DFT results

Within r2SCAN on HSE06 geometries, a Ru-on-Al substitution (Ru<sub>Al</sub>) in alpha-Al<sub>2</sub>O<sub>3</sub> (space group #167) (charge +2, spin 3/2, about C3 symmetry, nucleus: Al with 6 O at 1.82 to 2.05 Å, 3.6 Å from the atom with the most spin, mean of 3 alike) is found to have a quadrupole coupling eQVzz/h of ²⁷Al of 3.85 MHz and a net spin on the atom (in its Voronoi cell) of 0.004 electrons.

Within DD-PBE0 on HSE06 geometries, an Al-site vacancy complexed with a Zr-on-Al substitution (V<sub>Al</sub>–Zr<sub>Al</sub>) in 2H-AlN (charge -1, spin 1/2, about C1 symmetry, nucleus: Al with 4 N at 1.87 to 1.90 Å, 1.87 Å from the atom with the most spin) (remark: the sign means little, as η is near 1) is found to have a quadrupole coupling eQVzz/h of ²⁷Al of 3.88 MHz.